Task: estimate the G0W0@ωB97X-D3(BJ)//ωB97X-D3(BJ) result for gaseous As(OH)2 (name: dihydroxoarsenic) (remark: not checked against measurements).
Answer: electron binding energy of occupied level 1, numbered downward from the highest with degenerate levels taken together 7.9 eV, electron binding energy of occupied level 2, numbered downward from the highest with degenerate levels taken together 11.5 eV, electron binding energy of occupied level 3, numbered downward from the highest with degenerate levels taken together 11.9 eV, electron binding energy of occupied level 4, numbered downward from the highest with degenerate levels taken together 12.0 eV, electron binding energy of occupied level 5, numbered downward from the highest with degenerate levels taken together 12.7 eV and electron binding energy of occupied level 6, numbered downward from the highest with degenerate levels taken together 13.3 eV

Q: What does LAK on r²SCAN geometries give for a Zn atom (with a share of the trapped electrons; neighbours O at 1.89 and 2.11 Å; nearest metal Zn at 2.40 Å; 4.18 Å from the defect) at interstitial H (charge -1; as a hydroxyl; nearest metals Zn at 2.3 Å, Zn at 2.3 Å, Ga at 2.4 Å, Zn at 2.4 Å and Zn at 2.6 Å) in amorphous Ga-Zn oxide (Ga:Zn = 1:5) (remark: such values missed their lab check; a learned potential made the glass; it may ionize in a larger cell; metals trap two of the electrons, and in HSE06 such forms are almost never as stable as charge +1; the sign means little, as η is near 1)?
A: The C_Q (e²qQ/h) of ⁶⁷Zn is -43.2 MHz and the electric field gradient asymmetry parameter is 0.91.

Q: What does r²SCAN on HSE06 geometries give for an yttrium–titanium defect pair ($\mathrm{Y_{Al}}$–$\mathrm{Ti_{Al}}$) in wurtzite AlN in No. 186 (charge -1, spin 1, about Cs symmetry, nucleus: Al with 4 N at 1.85 to 1.92 Å, 2.87 Å from the atom with the most spin, mean of 2 alike)?
A: The ²⁷Al nuclear quadrupole coupling constant (NQCC) is 1.70 MHz and the spin-up minus spin-down electron count in the atom's Voronoi cell is 0.021 electrons.

Q: What does ωB97X-D3(BJ) give for the gas-phase RhH(CO)$_4$ + NH$_2$ → Rh(CO)$_4$ + NH$_3$ abstraction transition state (doublet pathway)?
A: The r(Rh–H) for the bond being broken is 1.59 Å, the Rh–H Mayer BO (bond being broken) is 0.69, the r(N–H) for the bond being formed is 1.95 Å and the Mayer bond order (MBO) of the N–H bond being formed is 0.11.

Task: estimate the r²SCAN on HSE06 geometries result for La on Hf's site next to a vacancy of O in HfSiO4 in I41/amd (charge 0, spin 1/2, about Cs symmetry, nucleus: Hf with 7 O at 2.04 to 2.25 Å, 3.16 Å from the atom with the most spin) (remark: this charge is never the stable one; the isotropic part lacks core polarization).
Answer: isotropic hyperfine coupling constant of ¹⁷⁷Hf -6.84 MHz and ¹⁷⁷Hf anisotropic hyperfine parameter b (A∥ = a + 2b) 1.98 MHz

Task: estimate the ωB97M-V//r²SCAN+rVV10 result for the ligand transfer F* + In(CH3)3 → CH3* + InF(CH3)2, which hands CH3 to a top Si atom (originally bonded to 3 O and 1 F) on amorphous SiO$_2$ (4.1 F nm⁻²) (1.45 nm² supercell) (remark: not checked against measurements; one patch of a glass that a learned potential made; the surface is metastable, as it has a lower form).
Answer: reactant adsorption energy before reaction (negative means binding) -0.71 eV, energy of reaction between the separated reactants and the separated products 0.14 eV, energy change from the separated reactants to the products as adsorbed, desorption not included -0.64 eV and desorption energy of the volatile product 0.77 eV

Task: estimate the DFT-PBEsol result for Mn_Al at the Σ3 (112)[1$\bar{1}$0] STGB in CsCl-type IrAl (solute concentration at the boundary of 1 atom/0.88 nm²) (remark: not checked against measurements).
Answer: Rice-Wang change in cleavage work per impurity atom (negative when embrittling), impurity at its minimum-energy site on either cleaved surface 0.58 eV

Q: What does HSE06 on r²SCAN geometries give for an O atom (bonded to 2 Ga and 2 Zn; 3.65 Å from the defect) at interstitial H (charge -1; as H on metal; nearest metals Ga at 1.6 Å, Ga at 2.7 Å, Zn at 2.8 Å, Zn at 3.0 Å and Ga at 3.0 Å) in a-Ga-Zn-O (cation ratio Ga:Zn = 2:1) (remark: such values missed their lab check; a learned potential made the glass; usually not the lowest form at this charge; includes a lasting rearrangement of the glass; the sign means little, as η is near 1)?
A: The ¹⁷O QCC (C_Q) is 3.54 MHz.

Q: What does binary-encounter-Bethe (BEB) theory on Hartree-Fock orbitals with an ωB97M-V threshold give for gaseous AlH2(OH) (name: dihydrido(hydroxo)aluminium) (remark: this method missed its lab check)?
A: The maximum total electron-impact ionization cross section is 5.38 Å².

Q: What does ωB97X-D3(BJ) give for the first-order saddle point on the gas-phase protolysis pathway from TaF$_5$ + HBr to TaBrF$_4$ + HF (singlet-state reaction)?
A: The r(H–F) for the bond being formed is 1.24 Å and the Mayer bond order (MBO) of the H–F bond being formed is 0.35.

Task: estimate the rev-vdW-DF2 result for the band of the twist of CH2 bonded to C and three Ru (mixed with the rock of CH3 bonded to C; 2 modes per cell) at the reacting site after the step ZnEt* → Zn* + Et* (earlier: ZnEt2 dissociates at its bond to Et) on Ru(0001) (clean) (1.0 nm² surface cell) (remark: such values missed their lab check in r2SCAN+rVV10; the product may have lower forms).
Answer: ω$_{harm}$ (intensity-weighted mean) 1323 cm⁻¹

Q: What does DFT-r2SCAN give for an In atom (bonded to 6 O; 3.89 Å from the defect) at interstitial H (charge -1; as a hydroxyl; nearest metals Ga at 2.3 Å, Ga at 2.5 Å, Ga at 2.5 Å, Ga at 2.6 Å and In at 3.0 Å) in a-In-Ga-O (cation ratio In:Ga = 1:2) (remark: such values missed their lab check, which had only other elements; a learned potential made the glass; metals trap two of the electrons, and in HSE06 such forms are almost never as stable as charge +1; includes a lasting rearrangement of the glass)?
A: The ¹¹⁵In C_Q is -212 MHz and the electric field gradient asymmetry parameter is 0.63.

Q: What does HSE06 on r²SCAN geometries give for a Ga atom (bonded to 4 O; 3.76 Å from the defect) at an O vacancy holding one H (charge -1; as H on metal; the missing O was bonded to 3 Ga; nearest metals Ga at 1.5 Å, Ga at 2.1 Å, Ga at 2.4 Å, Ga at 3.7 Å and Ga at 3.8 Å) in amorphous In-Ga-Zn oxide (In:Ga:Zn = 1:4:1) (remark: such values missed their lab check; a learned potential made the glass; metals trap two of the electrons, and in HSE06 such forms are almost never as stable as charge +1)?
A: The ⁷¹Ga quadrupolar coupling constant C_Q is -20.5 MHz.

Task: estimate the HSE06 on r²SCAN geometries result for an O atom (bonded to 3 Ga and 1 Zn; to 2 Ga and 1 Zn without the defect; 2.88 Å from the defect) at an O vacancy (charge +2; the missing O was bonded to 2 Ga and 1 Zn; nearest metals Zn at 2.2 Å, Ga at 2.4 Å, Ga at 2.9 Å, Zn at 3.3 Å and Ga at 3.3 Å) in amorphous Ga-Zn oxide (Ga:Zn = 5:1) (remark: such values missed their lab check; a learned potential made the glass; includes a lasting rearrangement of the glass).
Answer: ¹⁷O QCC (C_Q) 5.74 MHz

Task: estimate the DFT-r2SCAN result for Mg substituting for Ga near the interface of Al$_2$O$_3$ on Al$_{0.25}$Ga$_{0.75}$N(0001) (3.5 Å inside Al$_{0.25}$Ga$_{0.75}$N from interface 1, Al$_2$O$_3$/Al$_{0.25}$Ga$_{0.75}$N on the (0001) Ga face) (remark: one site in one model; the same calculation in HSE06 missed its lab check).
Answer: energy of the 0/-1 transition level relative to the valence-band edge of Al$_{0.25}$Ga$_{0.75}$N 0.12 eV

Task: estimate the RPBE on rescaled r²SCAN geometries result for the Ti_Co-C_i pair in Co in No. 225 (supercell, N$_{sites}$ = 108) (remark: not checked against measurements; only an order of magnitude, with no vibrational entropy).
Answer: log₁₀ K$_{eq}$ for the pairing reaction X + Y ⇌ XY at 100 °C (dilute limit, concentrations normalized per host atom) 2.6 and log₁₀ K$_{eq}$ for the pairing reaction X + Y ⇌ XY at 400 °C (dilute limit, concentrations normalized per host atom) 1.9

Task: estimate the PBEsol on HSE06 geometries result for an oxygen–magnesium defect pair ($\mathrm{O_{C}}$–$\mathrm{Mg_{Si}}$) in 4H-SiC (4H polytype, charge +1, spin 1/2, on the hexagonal site of C and the quasi-cubic site of Si, about C1 symmetry, nucleus: O with 3 Si at 1.91 to 1.92 Å and 1 Mg at 2.09 Å, part of the defect, 3.49 Å from the atom with the most spin).
Answer: isotropic hyperfine parameter a for ¹⁷O 0.75 MHz, electron–nuclear dipolar coupling constant T for ¹⁷O (A∥ = A$_{iso}$ + 2T) -0.58 MHz, eQV_zz/h at the ¹⁷O nucleus 4.53 MHz and spin-up minus spin-down electron count in the atom's Voronoi cell 0.003 electrons

Q: What does DFT-HSE06 give for a tantalum–nitrogen defect pair ($\mathrm{Ta_{Hf}}$–$\mathrm{N_{O}}$) in monoclinic HfO$_2$ (O site with Hf coordination number 4 and average bond distance 2.20 Å, supercell moment 0 μB for charge 0, 1 μB for charge -1) (remark: such values missed their lab check)?
A: The energy released on relaxing charge state 0 from the equilibrium geometry of charge state -1 to its own is 0.85 eV, the electron–phonon coupling strength (Huang–Rhys factor) in charge state 0, from the geometry of charge state -1 is 15, the effective phonon energy ħΩ in charge state 0, along the 0/-1 configuration coordinate is 48 meV, the energy released on relaxing charge state -1 from the equilibrium geometry of charge state 0 to its own is 0.78 eV, the electron–phonon coupling strength (Huang–Rhys factor) in charge state -1, from the geometry of charge state 0 is 14 and the effective phonon energy ħΩ in charge state -1, along the 0/-1 configuration coordinate is 45 meV.

Q: What does PBEsol on r²SCAN geometries give for Co_i in amorphous Al$_2$SiO$_5$ (charge state +1, E$_F$ at midgap, averaged over the lowest-energy site of each cell) (remark: not checked against measurements; a learned potential made the glass)?
A: The incorporation energy with respect to bulk Co is 2.48 eV and the E$_{sol}$ (ref. free Co atom) is -3.34 eV.

Q: What does r²SCAN+rVV10 give for the reaction B-O + CH3OH → B-OCH3 + H-O of one molecule with one B-O bond in borophosphosilicate glass (Si$_{28}$B$_6$P$_4$O$_{75}$, B:P:Si = 3:2:14) (1.37 Å B–O bond, the one site taken for a low TS, attacked B neighbours 3 O, leaving O neighbours 1 B and 1 Si, 125° to the bond, FS) (remark: the glass is a bond-switching model)?
A: The Bader charge on the attacked B atom is 2.42 e, the Bader charge of the leaving oxygen is -1.46 e, the q$_{Bader}$(O of the molecule) is -1.39 e and the atoms-in-molecules (AIM) net charge of the transferred hydrogen is 0.65 e.

Q: What does ωB97M-V//ωB97X-D3(BJ) give for the gas-phase protolysis Pt(NH2)3F3 + NH3 → Pt(NH2)4F2 + HF?
A: The Eckart tunneling coefficient of the highest-lying transition state at 100 °C is 1, the Eckart tunneling coefficient of the highest-lying transition state at 200 °C is 1, the Eckart tunneling coefficient of the highest-lying transition state at 300 °C is 1 and the Eckart tunneling coefficient of the highest-lying transition state at 400 °C is 1.

Q: What does PBEsol + non-self-consistent spin-orbit coupling on rescaled r²SCAN geometries give for a free-standing [100] NW (diameter 0.48 nm) of Al$_2$Au in No. 225 (modeled as a periodic Al$_4$Au$_2$ cell of 6 atoms)?
A: The electronic DOS per atom at the Fermi energy (smearing applied, Fermi energy in the bandgap) is 0.243 states/(eV atom).

Task: estimate the HSE06 on r²SCAN+rVV10 geometries result for B1-phase AlN with Ga occupying 16.7% and Y occupying 16.7% of cation sites (zero external stress, random alloy modelled by one Al$_{32}$Ga$_8$Y$_8$N$_{48}$ SQS) (remark: this method missed its lab check).
Answer: calculated energy gap (counting any defect levels) 3.73 eV

Task: estimate the HSE06 on r²SCAN geometries result for an O atom (bonded to 2 In and 1 Ga; 3.62 Å from the defect) at interstitial H (charge +1; as a hydroxyl; nearest metals Ga at 2.5 Å, In at 2.5 Å, Ga at 2.8 Å, Zn at 2.9 Å and In at 2.9 Å) in amorphous In-Ga-Zn oxide (In:Ga:Zn = 2:1:3) (remark: such values missed their lab check; a learned potential made the glass).
Answer: ¹⁷O QCC (C_Q) 5.82 MHz

Q: What does DFT-r2SCAN give for an In atom (bonded to 5 O at 2.08 to 2.24 Å) in amorphous In-Ga oxide (In:Ga = 2:1) (defect-free, quenched sample 3) (remark: such values missed their lab check, which had only other elements; a learned potential made the glass)?
A: The ¹¹⁵In C_Q is 153 MHz and the electric field gradient asymmetry parameter is 0.29.

Task: estimate the r²SCAN+rVV10 result for the reaction Zn(C2H5)2(g) → ZnC2H5* + C2H5* (dissociative adsorption; ZnC2H5 goes to the In rest atom and C2H5 to the In adatom) at an adatom and the nearest rest atom (bare In and bare In) on clean InN(0001)-2×2 with In adatoms (1.30 nm² cell) (remark: not checked against measurements).
Answer: reaction energy ΔE, separated reactants → product -1.72 eV

Task: estimate the DFT-PBEsol result for the band of the wag of CH2 bonded to C and Ru (the lower in wavenumber of 2 such; one mode per cell) at the reacting site after the step Ru(dmbd)(CO)3 → Ru(dmbd)(CO)2* + CO (dmbd = 2,3-dimethylbutadiene) on β-Si3N4(0001) with 6.0 NH2 and 6.0 NH per nm² (1.5 nm² cell) (remark: such values missed their lab check in r2SCAN+rVV10; the product may have lower forms).
Answer: harmonic vibrational frequency 870 cm⁻¹

Task: estimate the rev-vdW-DF2//r²SCAN+rVV10 result for the ligand transfer O* + Hacac → O-H* + acac*, which hands acac to a top W atom (originally bonded to 5 O) on uncovered monoclinic WO$_3$ (001) (1.08 nm² supercell) (remark: not checked against measurements).
Answer: reactant adsorption energy before reaction (negative means binding) -1.13 eV

Q: What does DFT-HSE06 give for interstitial H in amorphous In-W-Zn oxide (In:W:Zn = 3:1:2) (155-atom sample no. 2) (remark: a learned potential made the glass; not checked against measurements; the RPA puts such levels lower in energy)?
A: The conduction band minimum minus the (+1/-1) transition level from the lowest formation energy over sites in each charge state (only the hydride included for -1) is -0.27 eV and the depth of the thermodynamic transition level ε(+1/-1) below the CBM, using the most stable site for each charge is 0.24 eV.

Q: What does rev-vdW-DF2 give for SiH$_3$Cl on nickel-terminated δ-Ni$_2$Si(100) (axes b < a < c) with a pre-existing chlorine coverage of 5.7 atoms per nm² (supercell area of 1.05 nm²) (remark: the layer rearranges into a higher form than its reference, and a lower one may exist)?
A: The nearest-neighbour Si_ads–Ni_surf distance is 2.25 Å, the nearest-neighbour H_ads–Ni_surf distance is 1.55 Å, the maximum Si-H bond length within the adsorbate is 1.74 Å and the length of the Si–Cl bond in the adsorbed state is 2.06 Å.

Task: estimate the one-shot HSE06 on r²SCAN+rVV10 orbitals and geometries result for an unsupported w-ZnO(0001) film (P6_3mc, 7 cation layers) (2×2 cell, with 2 × (OH⁻ added on the positive face and H⁺ added on the negative face), doped with 2 N for O and 1 O vacancy per 36 Å² cell, dopants in the outermost cation layer at the polarization's positive face) (remark: the same calculation in r2SCAN+rVV10 missed its lab check; unsure, as the film's gap is nearly or fully closed in r2SCAN+rVV10 with the dopants in the middle).
Answer: segregation energy relative to the middle of the film (negative if favorable) -2.020 eV per N

Q: What does binary-encounter-Bethe (BEB) theory on Hartree-Fock orbitals with an ωB97M-V threshold give for gaseous Mo(vtms)(CO)4 (name: tetracarbonyl(vinyltrimethylsilane)molybdenum) (remark: not checked against measurements; a structure keeps a stray imaginary mode)?
A: The maximum total electron-impact ionization cross section is 31.3 Å² and the electron energy at the ionization cross section maximum is 80 eV.